First-principles data

According to r2SCAN, orthorhombic CuAgIn4As2Te4 (space group C222) has an E_form of -0.37 eV atom⁻¹.